{"formula": "a-Si3N4 surface bearing 4.3 NH2 groups and 4.3 NH groups per nm²", "case": "reaction C3H7Cl2Si* + H2 → C3H8Cl2Si + H* at a full inhibitor layer of trichloro(propyl)silane (bound by Si(nPr)Cl3 + H* → SiC3H7Cl2* + HCl; 2.6 per nm²), 1.16 nm² cell, gas at 10 Pa", "xc": "transition-state theory on HSE06-D3(BJ)//r2SCAN+rVV10", "remark": "r2SCAN+rVV10 missed its lab check on layers' densities and losses; a higher saddle may lie on the way; its edge-sharing tetrahedra may be unusually reactive; one patch of a glass that a learned potential made; the loss may only thin the layer; the slab has a lower form", "log10 of the net rate per site in s⁻¹ at 150 °C, ignoring competing reactions": -21.5, "log10 of the net rate per site in s⁻¹ at 250 °C, ignoring competing reactions": -16.9, "log10 of the net rate per site in s⁻¹ at 350 °C, ignoring competing reactions": -13.8, "log10 of the net rate per site in s⁻¹ at 450 °C, ignoring competing reactions": -11.6}
{"formula": "amorphous SiO2 with 4.1 OH per nm²", "case": "reaction [C11H19O2]* + RuO4 → [C11H19O2]O2RuO2* at a full inhibitor layer of 2,2,6,6-tetramethyl-3,5-heptanedione (enol) (bound by Hthd + OH* → C11H19O2* + H2O; 1.4 per nm²), less one molecule per cell,, 1.45 nm² cell, gas at 10 Pa", "xc": "transition-state theory on HSE06-D3(BJ)//r2SCAN+rVV10", "remark": "not checked against measurements; an unconfirmed saddle; one patch of a glass that a learned potential made; other bonds change too; the product can fall back, so it assumes a further step that takes 1 s; the slab has a lower form; with estimated vibrations", "log10 of the net rate per site in s⁻¹ at 150 °C, ignoring competing reactions": 2.0, "log10 of the net rate per site in s⁻¹ at 250 °C, ignoring competing reactions": 1.7, "log10 of the net rate per site in s⁻¹ at 350 °C, ignoring competing reactions": 1.5}